DFT (r2SCAN) gives WAlScO6 in P-31c (remark: doubtful) an electron effective mass of 1.13 m₀.
PET-OMAD-S (machine-learned potential) predicts that BiIr2Hf2Sb in P-4m2 has an atomic volume of 21 Å3/atom.
DFT (PBEsol) predicts that Ag3La2Si in Pmm2 has a ΔEf of -0.4 eV atom⁻¹.
DFT (LDA) predicts that Tl2GaZr in I4/mmm has an atomic volume of 20 Å3/atom.
rVV10 predicts that ordered Zr0.25Ti0.75Te2 in R-3m (remark: doubtful) has a DOS within ~0.4 eV of EF of 0.516 states/eV per atom.
DFT (PBEsol) predicts that In3MgBa2 in Cm (at 1.5 GPa) has a lowest zone-center optical phonon frequency (negative if imaginary) of 60.98 cm-1.
DFT (PBEsol) predicts that Al3AuCa3Si2 in P-62m has a C44 of 71.13 GPa, an isotropic Poisson ratio (VRH) of 0.183, a longitudinal wave speed cL in a polycrystal of 6.008 km/s, a polycrystalline transverse sound velocity of 3.740 km/s and a Debye temperature from elastic constants of 453.4 K.
DFT (PBEsol) gives Sr2IrZn in R3m a lowest zone-center optical phonon frequency (negative if imaginary) of 80.70 cm-1, a phonon-limited basal-plane resistivity at 300 K of 25.23 μΩ cm, a ρc (phonon-limited, 300 K) of 24.72 μΩ cm, an e-ph coupling constant of 0.308 and an electron mean free path at 300 K of 8.179 nm.
PET-OMAD-S (machine-learned potential) gives V2WB6 in P6/mmm a ΔEf of -0.6 eV atom⁻¹.
DFT (PBEsol) predicts that Mg2SrAs2 in P-3m1 (+4.5% uniaxial strain along [0001]) (remark: without LO-TO splitting) has a highest phonon wavenumber at q = 0 (without LO–TO splitting) of 268 cm-1.
DFT (PBEsol) gives Zn2PdNiAs2 in P-4m2 a C33 of 155.5 GPa, a C44 of 30.27 GPa, an isotropic Poisson ratio (VRH) of 0.397, a longitudinal wave speed cL in a polycrystal of 4.516 km/s, a polycrystalline transverse sound velocity of 1.866 km/s and a Debye temperature from elastic constants of 250.3 K.
hybrid DFT (HSE06) gives InGa2NSbAs in Cm a DOS within ~0.4 eV of EF of 0.028 states/eV per atom and an alloy formation enthalpy from the Imm2 parent compounds Ga2InNSb2 and Ga2InNAs2 of 16.93 meV atom⁻¹.
DFT (r2SCAN) predicts that MgSr3O4 in Cmmm has a mass per unit volume of 4.760 g cm⁻³, a ⟨dNN⟩ of 2.402 Å, a lattice parameter a of 7.028 Å, a lattice parameter b of 9.863 Å, a c-axis lattice parameter of 3.534 Å and an average distance from Sr to its 6 nearest neighbors of 2.523 Å.
r²SCAN+rVV10 predicts that ordered Ga0.5Al0.5P0.75Sb0.25 in R3m (remark: doubtful: it includes the strain energy of another functional's geometry) has a ΔEf of -0.4 eV atom⁻¹.
r²SCAN0 predicts that SrAlGaB2O7 in R3 (-1.5% biaxial strain in the (0001) plane) has a calculated smallest direct gap of 7.271 eV, a total energy per atom referenced to zero strain of 3.748 meV atom⁻¹ and an avg. in-plane stress (+ = tension) of -2.839 GPa.
DFT (r2SCAN) predicts that MgCd2HgO4 in Cmmm (remark: doubtful: the cell and its end members may not have kept one structure) has an alloy formation enthalpy from the Cmmm parent compounds MgCd3O4 and MgHg3O4 of -7.136 meV atom⁻¹.